First-principles data

Substitutional Sr on the Ga site (Sr_{Ga}) in hexagonal gallium nitride (charge +1, spin 1, about Cs symmetry, nucleus: Ga with 4 N at 1.92 to 1.96 Å, 1.96 Å from the atom with the most spin, mean of 2 alike) was studied in HSE06 hybrid DFT, where its quadrupole coupling eQVzz/h of ⁶⁹Ga equals 23.6 MHz, its field-gradient asymmetry η equals 0.29, its net spin on the atom (in its Voronoi cell) equals -0.008 electrons, its net s spin on the atom (in its PAW sphere) equals -0.005 electrons, its net p spin on the atom (in its PAW sphere) equals -0.012 electrons and its net d spin on the atom (in its PAW sphere) equals 0.008 electrons.

Within DD-PBE0 on HSE06 geometries, a Zn–Zn defect pair (Zn_{Ga}–Zn_{Ga}) in beta-gallium(III) oxide (#12) (charge -1, spin 1/2, on the Ga site with 4 O at a mean 1.84 Å and the Ga site with 4 O at a mean 1.84 Å, about Cs symmetry, nucleus: Ga with 4 O at 1.83 to 1.86 Å, 3.28 Å from the atom with the most spin, mean of 2 alike) is found to have a quadrupole coupling eQVzz/h of ⁶⁹Ga of 14.8 MHz and a net spin on the atom (in its Voronoi cell) of -0.002 electrons.